Simulation summary

Within PBEsol ΔSCF on r²SCAN+rVV10 geometries, a surface O atom (bonded to H, and to Ge of the adsorbate; accepting an H bond from O, donating an H bond to O; 1.4 Å above the adsorbate-free surface's top heavy atom) beside reacted GeF4 (split into F3GeHO (with OH from the slab, with no bond to the surface) and F (on Si)) on α-cristobalite SiO2(101) with 4.9 Q³ silanols/nm² (adsorbate coverage of 0.61 per nm²) (remark: its lab check passed, but had no case like this; other products may be lower) is found to have an O 1s BE (vs. E_vac of the adsorbate-free surface, one-point calibration to experiment) of 538.73 eV and an O 1s core-level shift with respect to the substrate line of 0.79 eV.
Within PBEsol ΔSCF on r²SCAN+rVV10 geometries, a surface O atom (bonded to H, O and Hf; donating an H bond to F; 0.1 Å below the adsorbate-free surface's top heavy atom) beside reacted F2 (split into 2 × F (on Hf)) on OH-terminated m-HfO2(-111) (terminal OH: 2.3 nm⁻², bridging OH: 2.3 nm⁻²) (adsorbate coverage of 0.76 per nm²) (remark: its lab check passed, but had no case like this; other products may be lower; less sure, as electrons probably drifted into a level that the hole pulls down) is found to have an O 1s BE (vs. E_vac of the adsorbate-free surface, one-point calibration to experiment) of 538.86 eV and an O 1s core-level shift with respect to the substrate line of 3.51 eV.
A surface O atom (bonded to Al, and to W of the adsorbate; level with the adsorbate-free surface's top heavy atom) beside intact adsorbed WF6 on am-Al2O3 with a surface F concentration of 7.2 at./nm² (adsorbate coverage of 0.90 per nm²) was studied in HSE06 ΔSCF on r²SCAN+rVV10 geometries (remark: its lab check passed, but had no case like this; one small patch, and a learned potential made the glass; the surface is metastable, as it has a lower form; a bond of the surface opens; less sure, as electrons probably drifted into a level that the hole pulls down), where its O 1s BE (vs. E_vac of the adsorbate-free surface, one-point calibration to experiment) equals 539.10 eV and its O 1s core-level shift with respect to the substrate line equals 1.39 eV.